Simulation summary

Formula	Space group	System	Method	Remark	Result
CaF2	Fm-3m	interstitial Ag, in the lowest form on its migration path	PBEsol	the supercell may bias an open shell's anisotropy; not checked against measurements	isotropic principal value of the elastic dipole (positive if it expands the crystal) (charge 0) 13.2 eV
CdTe	-	Cl_Te defect, ground-state configuration in each charge state	r²SCAN	not checked against measurements	isotropic principal value of the elastic dipole (positive if it expands the crystal) (charge +1, Fermi level at the valence band top) -0.5 eV
MgO	Fm-3m	Re on Mg's site, in its lowest form at each charge	r²SCAN	the supercell may bias an open shell's anisotropy; not checked against measurements	isotropic principal value of the elastic dipole (positive if it expands the crystal) (charge +2, Fermi level at the valence band top) 6.6 eV
InP	-	Fe_In defect, ground-state configuration in each charge state	DD-r2SCAN	-	isotropic principal value of the elastic dipole (positive if it expands the crystal) (charge 0) -5.5 eV
ZnTe	-	Sb_Zn defect, ground-state configuration in each charge state	HSE06	not checked against measurements	isotropic principal value of the elastic dipole (positive if it expands the crystal) (charge +2, Fermi level at the valence band top) 9.2 eV
Co	#225	Ga_Co defect	RPBE	this method missed its lab check	isotropic principal value of the elastic dipole (positive if it expands the crystal) 3.0 eV
Ge	-	Mo_Ge defect, ground-state configuration in each charge state	r²SCAN	-	isotropic principal value of the elastic dipole (positive if it expands the crystal) (charge 0) 2.2 eV
AlAs	-	Mn_i defect, in the lowest-energy configuration along its migration path	PBEsol	not checked against measurements	isotropic principal value of the elastic dipole (positive if it expands the crystal) (charge +2, Fermi level at the valence band top) 4.7 eV